Computed values

Compound; Space group; Method; Density [g/cm³]; Mean distance to the nearest neighbour [Å]; Lattice constant a [Å]; Lattice constant c [Å]; Mean distance from the Ir site to its 8 nearest neighbours [Å]
intermetallic Sc2RuIr; P4/mmm, no. 123; DFT (r2SCAN); 9.666; 2.770; 3.203; 6.418; 2.786